{"formula": "W2B", "sg": "I4/mcm", "xc": "r2SCAN", "calculated density [g cm⁻³]": 17.09, "energy relative to competing phases [meV/atom]": -13, "crystal binding energy relative to isolated atoms [eV per atom]": 7.64, "density of states at the Fermi energy [per eV per atom]": 0.54, "lab value": "density = 17.09 g/cm³ (tetragonal, theoretical (X-ray) density)"}
{"formula": "ordered Mg₀.₂₅Cd₀.₅Zn₀.₂₅Te", "sg": "I4̄", "xc": "r2SCAN+rVV10", "minimum surface energy among terminations of the (001) plane [J m⁻²]": 0.466}
{"formula": "ordered ZnTe₀.₈₇₅Se₀.₁₂₅", "sg": "P4̄2m", "xc": "a search for surface states (r2SCAN+rVV10)", "remark": "may differ on a face or cut of like energy", "theoretical extent of unoccupied surface states into the band gap [eV]": 0.00, "theoretical intrusion of filled surface bands into the bulk gap [eV]": 0.00, "theoretical combined extension of occupied and unoccupied surface states into the gap [eV]": 0.00}
{"formula": "GeSe₃Tl₂", "sg": "P1̄", "xc": "the study of doping limits (r2SCAN+rVV10, against HSE06's band edges)", "p-type dopability limit above the valence band edge [eV]": -0.09}